Crystal & Symmetry & Case & Theory & Remark & Result \\
\hline
clean (110) facet of Mo & - & bis(ethylbenzene)molybdenum adsorbed on a full inhibitor layer of bis(dimethylamino)dimethylsilane (bound by SiMe2(NMe2)2 → SiC6H17N2* + ½ H2; 2.0 per nm²), less one molecule per cell,, 1.54 nm² cell & transition-state theory on rev-vdW-DF2//r2SCAN+rVV10 & not checked against measurements; a structure isn't fully relaxed; with estimated vibrations & Arrhenius activation energy of molecular desorption (250 °C) 1.99 eV; log10 of the rate constant of molecular desorption in s⁻¹ (150 °C) -4.7; log10 of the rate constant of molecular desorption in s⁻¹ (250 °C) -0.1; log10 of the rate constant of molecular desorption in s⁻¹ (350 °C) 3.0 \\
amorphous InGaZnO4 with 6.9 OH per nm² & - & Ta atom (in C10H31N5Ta; bonded to 5 N, and to O of the surface) of reacted Ta(NMe2)5 (turned into C10H31N5Ta (with H from the slab, on Ga and O)), coverage 0.86 per nm² & PBEsol ΔSCF on r2SCAN+rVV10 geometries & its lab check passed, but had no case like this; one small patch, and a learned potential made the glass; the surface is metastable, as it has a lower form; its calibration, in a metal, may not carry over; other products may be lower; less sure for a transition metal in a compound & core-level Ta 4f7/2 binding energy (from the vacuum level of the adsorbate-free surface, calibrated to one measured line) 29.46 eV \\
NiSi & Pnma & (111) slab, outer planes as cut: Si/Ni/Ni/Si at depths of 0.0/0.7/1.0/1.7 Å, axes: 5.2 × 3.4 × 5.6 Å & RPBE//rev-vdW-DF2 & not checked against measurements; the surface reconstructs far from this termination & surface energy 1.56 J/m² \\
surface step NH$_3$* + I* → NH$_2$* + HI* on the (111) face of iridium & - & - & RPBE//rev-vdW-DF2 & not checked against measurements & reaction energy (each species adsorbed separately) 2.07 eV \\
isolated aluminum adatom on Ru(0001) at full hydrogen coverage of the fcc hollows & - & - & transition-state theory on RPBE with r2SCAN+rVV10's prefactor & the same calculation in r2SCAN+rVV10 missed its lab check on barriers & rate per path of hopping in the easiest direction (25 °C) 6.9e+09 s⁻¹; rate per path of hopping in the easiest direction (100 °C) 3.4e+10 s⁻¹; rate per path of hopping in the easiest direction (250 °C) 2.1e+11 s⁻¹; rate per path of hopping in the easiest direction (400 °C) 5.9e+11 s⁻¹ \\
hydroxylated β-Ga$_2$O$_3$(010) (5.8 terminal OH/nm², 5.8 bridging OH/nm²) & - & band of the bend of OH bonded to Ga (the 2nd highest in wavenumber of 4 such; 2 modes per cell), 1.4 nm² cell & PBEsol & such values missed their lab check in r2SCAN+rVV10 & harmonic wavenumber (intensity-weighted mean) 932 cm-1 \\
the aqueous equilibrium [NbOF3(H2O)2] + HF ⇌ [NbF4(OH)(H2O)] + H2O & - & - & ωB97M-V/SMD//B3LYP-D4 with no outer waters & not checked against measurements, and ωB97M-V/SMD's mean absolute error on binding constants is 8.1 log units & log10 of the equilibrium constant at 25 °C 2.2; standard Gibbs energy of reaction at 25 °C -12.5 kJ/mol \\
amorphous TiO2 with 4.1 OH per nm² & - & reaction HfCl4 → HfCl3* + Cl*, 1.46 nm² cell, gas at 10 Pa & transition-state theory on r2SCAN+rVV10 & this method missed its lab check on sticking probabilities; one patch of a glass that a learned potential made & log10 of the prefactor of the reaction from the adsorbed state in s⁻¹ (250 °C) 12.2; log10 of the rate constant of the reaction from the adsorbed state in s⁻¹ (250 °C) 6.8 \\
incorporated water (one molecule, as H2O or two hydroxyls) in amorphous In-Ga-Zn-O with [In]:[Ga]:[Zn] = 5:1:6 & - & mean over sites beside voids & HSE06 (relaxed in HSE06) & a learned potential made the glass; not checked against measurements, and a related check on crystals missed & energy as two hydroxyls less that as the whole molecule -0.51 eV \\
gaseous Al(OAc)2⁺ & - & singlet, cation of: bis(acetato)aluminium & ωB97X-D3(BJ) & - & Hirshfeld charge on the Al atom 0.84 e; Hirshfeld charge on each acetato ligand 0.08 e \\
ionization of C$_4$H$_6$NO$_4$⁻ to its conjugate base C$_4$H$_5$NO$_4$²⁻ and H⁺ in aqueous solution & - & ligand, in any protonation state: iminodiacetate & ωB97M-V/SMD//B3LYP-D4 with 12 explicit outer waters plus a DLPNO-CCSD(T) correction found without them & the method's mean absolute error on like measurements is 1.0 log units; a structure keeps a stray imaginary mode & pKa at 25 °C 9.5 \\
amorphous Ta$_{40}$W$_{35}$Si$_{25}$ with an Ta vacancy & - & mean over sites & RPBE on r2SCAN geometries & not checked against measurements; a learned potential made the glass; only 2 sites gave a value; sites were chosen for an easy hop of the host's atom & formation energy (against bulk Ta) 2.65 eV \\